Computed values

interstitial H in the GeO₂/Ge(001) interface region, 0.1 Å into the Ge from interface 2, bonded to 1 O at charge +1, bonded to 1 O at charge -1 / HISS (remark: one site in one model; the H stays a proton, with its electrons on the stack's own atoms; the same calculation in HSE06 missed its lab check) / transition level above valence band of Ge (+1/-1) 0.72 eV
interstitial H near the interface of SiO2 on Ge(001), 1.0 Å into the amorphous SiO2 from interface 2, bonded to 1 O at charge +1, bonded to 1 Ge at charge -1 / TASK (remark: one site in one model; a metastable level in HSE06; the H stays a proton, with its electrons on the stack's own atoms; the same calculation in HSE06 missed its lab check) / transition level above valence band of Ge (+1/0) 0.65 eV